CrCdInF6 (chromium cadmium indium fluoride) (P312) / DFT (PBEsol) (remark: without LO-TO splitting) / top zone-centre optical mode 486 cm⁻¹
AlZnSiN3 (P21) / HSEsol (remark: without LO-TO splitting) / top zone-centre optical mode 927 cm⁻¹
Au2B (gold boride) (P63/mmc) / SevenNet-0 (machine-learned potential) (remark: doubtful: it relaxed to a cell whose proportions differ from the given one's by over 8%; without LO-TO splitting) / top zone-centre optical mode 333 cm⁻¹
HfSc2B6 (hafnium scandium boride) (P6/mmm) / HSE06 hybrid DFT (remark: without LO-TO splitting) / top zone-centre optical mode 837 cm⁻¹
Ru3Al2Si (ruthenium aluminum silicide) (P4/mmm), using the Co3Al2Si cell parameters / r2SCAN meta-GGA (remark: without LO-TO splitting) / top zone-centre optical mode 471 cm⁻¹
HfTe (hafnium telluride) (Pnma) / DFT (PBEsol) (remark: without LO-TO splitting) / top zone-centre optical mode 181 cm⁻¹
ordered AgIn0.5Ga0.5Te2 (I-4) / r2SCAN meta-GGA (remark: without LO-TO splitting) / top zone-centre optical mode 194 cm⁻¹
Ga2Se2Te (Immm) / HSE06 hybrid DFT (remark: without LO-TO splitting) / top zone-centre optical mode 234 cm⁻¹
ordered Ba0.5Sr0.5Ga2S2Se2 (C222), 4 GPa / PET-OMAD-S (machine-learned potential) (remark: without LO-TO splitting) / top zone-centre optical mode 382 cm⁻¹
Ta2ZrWC3 (tantalum zirconium tungsten carbide) (R3m) / DFT (PBEsol) (remark: without LO-TO splitting) / top zone-centre optical mode 680 cm⁻¹
AlGaZnS2O2 (C2), under biaxial strain of +1% in the (001) plane / DFT (PBEsol) (remark: without LO-TO splitting) / top zone-centre optical mode 675 cm⁻¹
Ga4Al2Sb3P3 (P3m1) / DFT (PBEsol) (remark: without LO-TO splitting) / top zone-centre optical mode 423 cm⁻¹
W-Rh compound WRh3 (I4/mmm), 5 GPa / HSE06 hybrid DFT (remark: without LO-TO splitting) / top zone-centre optical mode 221 cm⁻¹
GeSi9 (R3m) / DFT (PBEsol) (remark: without LO-TO splitting) / top zone-centre optical mode 503 cm⁻¹
Sr-Mg-Pt-Sn compound SrMgPt2Sn (I-4m2) / GAM (remark: without LO-TO splitting) / top zone-centre optical mode 225 cm⁻¹
Cu-Zn-Sn compound Cu4ZnSn (F-43m) / PET-MAD-S 1.6 (machine-learned potential) (remark: without LO-TO splitting) / top zone-centre optical mode 335 cm⁻¹